Calculated properties

Compound, Symmetry, Functional, Frequency of the lowest Γ-point optical mode (negative values denote imaginary frequencies) [1/cm]
LaAuZn2Ga, Imm2, PET-OMat-S (machine-learned potential), 29.81